DFT-r2SCAN run on ordered BaIn₁.₅Al₂.₅ (space group P4̄m2, tetragonal) finished: Re(ε) at 633 nm = 0.13, ε″(633 nm) = 32
DFT-r2SCAN run on NiMo₄V₅ (space group P4/mmm, tetragonal) finished: 3d orbital population per V atom (occupied states) = 3.9, mean energy of the filled vanadium 3d states measured from the Fermi level = -1.78 eV, 4d orbital population per Mo atom (occupied states) = 5.4, mean energy of the filled molybdenum 4d states measured from the Fermi level = -2.26 eV, 3d orbital population per Ni atom (occupied states) = 8.7, mean energy of the filled nickel 3d states measured from the Fermi level = -2.42 eV
DFT-r2SCAN run on Pt₅Ni₇ (space group P1, triclinic) finished: avg. Bader charge (Ni) = 0.31 e, avg. Bader charge (Pt) = -0.43 e
r²SCAN+rVV10 run on Rb4Y3PuSe8 (space group R-3m) finished: 4p orbital population per Se atom (occupied states) = 4.9, Se 4p-band center vs. VBM (occupied states) = -2.37 eV
DFT-r2SCAN run on Ir₃Y₂Si₄ (space group Cmce, orthorhombic) finished: N(E_F) including spin-orbit coupling = 0.42 per eV per atom, atomisation energy per atom including spin-orbit effects = 6.09 eV/atom
DFT-r2SCAN run on AgNa₂RbF₈ (space group P1̄, triclinic) finished: Bader volume averaged over Rb sites = 25.6 Å^3, Bader volume averaged over Na sites = 8.7 Å^3, Bader volume averaged over Ag sites = 11.1 Å^3, Bader volume averaged over F sites = 16.0 Å^3
DFT-r2SCAN run on Hf4SnC2Sb (space group P-6m2) finished: bulk modulus = 149 GPa
DFT-r2SCAN run on Ti3CS3 (space group P21/m) finished: average volume per atom = 15.2 A^3/atom
DFT-r2SCAN run on Pd₃Y (space group P6₃/mmc, hexagonal) finished: reflectance at a wavelength of 450 nm = 52 %, reflectance at a wavelength of 550 nm = 48 %, reflectance at a wavelength of 633 nm = 47 %, reflectance at a wavelength of 650 nm = 46 %
DFT-r2SCAN run on SnYb₂ (space group P6₃/mmc, hexagonal) finished: 5p orbital population per Sn atom (occupied states) = 2.9, mean energy of the filled tin 5p states measured from the Fermi level = -2.06 eV
r²SCAN+U run on CrBa₂O₃Cl (space group P4/nmm, tetragonal) finished: formation energy per atom = -2.77 eV/atom
r²SCAN+rVV10 run on TiPu₃K₄Te₈ (space group R3̄m, rhombohedral) finished: Ti 3d-band center vs. VBM (occupied states) = -1.65 eV, 5s orbital population per Te atom (occupied states) = 1.7, Te 5s-band center vs. VBM (occupied states) = -10.62 eV, 5p orbital population per Te atom (occupied states) = 4.7, Te 5p-band center vs. VBM (occupied states) = -2.22 eV
r²SCAN+rVV10 run on BiFrCl₁₄ (space group P1, triclinic) finished: formation energy per atom = -0.68 eV/atom
DFT-r2SCAN run on La3NiPd2 (space group P21/m) finished: average volume per atom = 24.7 A^3/atom
r²SCAN+rVV10 run on RbAs₂S₄ (space group P1̄, triclinic) finished: E(VB) − E(VB−1) = 0.29 eV
DFT-r2SCAN run on RbPdF4 (space group C2/c) finished: closest Pd–F contact distance = 1.93 Å, closest Rb–F contact distance = 2.81 Å